We ran DFT (r2SCAN) on a Ga atom (neighbours O at 1.80, 1.81, 1.85, 2.14 and 2.23 Å; nearest metal Ga at 3.05 Å; 2.61 Å from the defect) at interstitial H (charge +1; as a hydroxyl; nearest metals Ga at 2.3 Å, Ga at 2.6 Å, In at 2.8 Å, In at 3.1 Å and In at 3.1 Å) in amorphous InGaZnO4 (cooled at 3 K/ps) (remark: such values missed their lab check; a learned potential made the glass) and found that its quadrupole coupling C_Q of ⁷¹Ga is 33.1 MHz and its field-gradient asymmetry η is 0.48.